According to r2SCAN+rVV10, the rhombohedral SrAg<sub>2</sub>Zn(11-20) surface [R3m, #160] (4.5 Å film) has a surface energy per unit area of 0.9 J m⁻².
According to DFT-PBEsol, a (001) slab of WMoIrAg (about 10 Å thick (on the ordered crystal's own axes)) has a lattice constant a of 2.750 Å, a lattice parameter b of 4.464 Å, a mean nearest-neighbour distance of 2.682 Å and a geometric thickness (center to center of the outermost atoms) of 7.804 Å.
At the DFT-PBEsol level, the orthorhombic MnZn<sub>2</sub>N<sub>3</sub>(110) surface [Cmc2<sub>1</sub>, #36] (9.4 Å film) (remark: not the ground state) shows an electron work function of 4.4 eV.
According to DFT-PBEsol, a neutral Vac<sub>V</sub> center in tetragonal TiV<sub>2</sub>MoO<sub>10</sub> [P4, #75] (28-atom cell) has a total magnetic moment per cell of 1 Bohr magnetons.
At the r2SCAN+SOC level, the orthorhombic TiPtSi<sub>2</sub>(100) surface [Pmn2<sub>1</sub>, #31] (4.0 Å film) shows a density of electronic states g(E) within roughly 0.2 eV on either side of the Fermi level of 0.526 states/eV per atom.
According to hybrid DFT (HSE06), Hf2AlSi2 [Immm] has a density of electronic states g(E) within roughly 0.4 eV on either side of the Fermi level of 0.357 states/eV per atom.
At the MS1 level, tetragonal Sc<sub>4</sub>HfTiNb<sub>2</sub>Ge<sub>4</sub> [I-42m, #121] shows a density of electronic states g(E) within roughly 0.4 eV on either side of the Fermi level of 0.689 states/eV per atom.
At the DFT (r2SCAN) level, a neutral V<sub>Cu</sub> center (11-fold site) in trigonal Cu<sub>3</sub>In<sub>2</sub> [P-3m1, #164] (45-atom cell) shows a density of electronic states g(E) within roughly 0.4 eV on either side of the Fermi level of 0.223 states/eV per atom.